First-principles data

WCoP (P-62m) by PBEsol+DMFT → largest persistent d-electron local moment in the paramagnet 0.119 μ_B, largest instantaneous d-electron local moment 1.367 μ_B, mass enhancement m*/m 1.165
Ge2SnS2Te (P3m1) by DFT-HSE06 → calculated minimum direct band gap 0.830 eV